Computed values

PuGa3 (Pm-3m, cubic)
functional: PET-OMat-S (machine-learned potential)
V/N: 19.6 Å3/atom